* Ca4Cu3AgTe4F4 (space group I-42m): r2SCAN energy of mixing ΔE_mix (reference states: CaCuTeF and CaAgTeF, both in space group P4/nmm) 12.93 meV/atom